DFT results

Compound & System & Theory & Remark & Result \\
\hline
Cl2 adsorbed on hydroxylated wurtzite ZnO(10-10), with 3.0 terminal OH, 3.0 bridging OH and 3.0 H2O per nm² & coverage 0.75 per nm², intact & r2SCAN+rVV10 & - & distortion energy of the surface on adsorption 0.35 eV; adsorbate deformation energy 0.14 eV; interaction energy of the deformed adsorbate and surface -1.00 eV; non-local dispersion part of the adsorption energy -0.21 eV; ΔZPVE upon adsorption 0.02 eV; maximum adsorbate vibrational wavenumber (harmonic approximation) 375 cm^-1 \\
HNEt2 adsorbed on amorphous Al2O3 with 7.2 OH per nm² & molecular adsorbate, areal density 0.90 nm⁻² & r2SCAN+rVV10 & one small patch, and a learned potential made the glass; the surface is metastable, as it has a lower form & distortion energy of the surface on adsorption 0.66 eV; adsorbate deformation energy 0.17 eV; interaction energy of the deformed adsorbate and surface -2.29 eV; non-local dispersion part of the adsorption energy -0.42 eV \\
POCl3 adsorbed on bare Cu(111) & coverage 1.14 per nm², intact & r2SCAN+rVV10 & at best metastable, as a reacted form is lower in r2SCAN+rVV10 & distortion energy of the surface on adsorption 0.03 eV; adsorbate deformation energy 0.02 eV; interaction energy of the deformed adsorbate and surface -0.64 eV; non-local dispersion part of the adsorption energy -0.38 eV; ΔZPVE upon adsorption 0.01 eV; maximum adsorbate vibrational wavenumber (harmonic approximation) 1235 cm^-1 \\
BMe3 adsorbed on α-quartz SiO2(0001) with 9.7 geminal silanols per nm² & molecular adsorbate, areal density 0.70 nm⁻² & r2SCAN+rVV10 & - & distortion energy of the surface on adsorption 0.01 eV; adsorbate deformation energy 0.05 eV; interaction energy of the deformed adsorbate and surface -0.44 eV; non-local dispersion part of the adsorption energy -0.25 eV \\